Computed values

At the r²SCAN + spin-orbit coupling level, Co2InZr2 (Cmmm) shows an orbital moment per Zr atom for M ∥ [1 0.19 0] of 0.001 μB, an orbital moment per Co atom for M ∥ [1 0.19 0] of 0.061 μB, an orbital moment per Zr atom for M ∥ [1 −0.43 0] of -0.003 μB and an orbital moment per Co atom for M ∥ [1 −0.43 0] of 0.053 μB. According to r²SCAN + spin-orbit coupling, holes in Ga4Se3S (P63mc) has a Seebeck coefficient at 600 K and a carrier concentration of 1e+21 cm⁻³ of 33 μV K⁻¹. At the r²SCAN+rVV10 level, Ag2Cl2HgSe (Cmc21) shows an EFG Vzz (Hg) of -57.3 ×10²¹ V/m², an electric field gradient asymmetry η at the mercury nucleus of 0.20, a magnitude of the Hg quadrupole coupling constant of 536 MHz and a highest NQR transition frequency for Hg of 270 MHz. According to DFT (r2SCAN), IrMgSi (Pnma) has a magnitude of the Ir quadrupole coupling constant of 168 MHz and a highest NQR transition frequency for Ir of 85.7 MHz. At the DFT (r2SCAN) level, Sb2Y5 (C2/c) shows an asymptotic Curie temperature of 242 K. According to r²SCAN+rVV10 with HSE06 band edges, a vacant O site in CrO3 (chromic anhydride) (Ama2) (on the 4b lattice site at 0.25, 0.28, 0.13) (remark: further charges may be stable) has a number of unpaired spins in charge state +2 of 0.00, a number of unpaired spins in charge state +1 of 1 and a number of unpaired spins in charge state 0 of 2. According to DFT (r2SCAN), AuLaO2 (P63/mmc) has a magnitude of the Au quadrupole coupling constant of 584 MHz and a highest NQR transition frequency for Au of 292 MHz. At the DFT (r2SCAN) level, AlMnO3 (P-1) shows a Néel temperature of 86 K, a mean-field ordering temperature of 228 K and an asymptotic Curie temperature of -219 K. According to DFT (r2SCAN), ScAl7N8 (Cm) (remark: signs depend on the cell's orientation) has a r11^el of 0.08 pm/V, a r53^el of 0.39 pm/V and a r51^el of 0.03 pm/V. At the DFT (r2SCAN) level, FeRhPt2 (P4/mmm) shows an EFG Vzz (Pt) of 3.51 ×10²¹ V/m² and an electric field gradient asymmetry η at the platinum nucleus of 0.00. According to DFT (r2SCAN), the 193Ir Mössbauer spectrum of Mg4RhIrIn2 (P-6m2) has a ΔEQ(Ir) of 0.94 mm/s, an EFG Vzz (Ir) of 6.11 ×10²¹ V/m² and an electric field gradient asymmetry η at the iridium nucleus of 0.00. According to HSE06 + spin-orbit coupling, In2Se5 (Cc) has an intrinsic Seebeck coefficient along the direction of highest electrical conductivity at 900 K of -979 μV K⁻¹, an intrinsic Seebeck coefficient along the second most conductive axis at 900 K of -446 μV K⁻¹ and an undoped Seebeck coefficient along the third-best conducting direction at 900 K of -750 μV K⁻¹.